With LDA, we obtain for ordered Ga0.8Al0.2Sb (100) in No. 119 (film 8.7 angstroms in thickness) a VBM depth below vacuum of 4.75 eV.
With r2SCAN, we obtain for K2Ag2GeS4 (001) in No. 70 (film 20.7 angstroms in thickness) a conduction band minimum below the vacuum level of 2.72 eV.
With PBEsol, we obtain for TaNb3AsP3 in No. 5 a GH of 114.3 GPa, a Hill Young's modulus EH of 288.2 GPa and a Hill-averaged Poisson ratio of 0.260.
With SOGGA, we obtain for an As-on-Se substitution (As(Se)) (next to 3 Hf) in Hf2ZrS4Se2 in No. 156 (1 in every 8 substituted) (remark: doubtful: it includes the strain energy of another functional's geometry) a substitutional energy of 2.11 eV.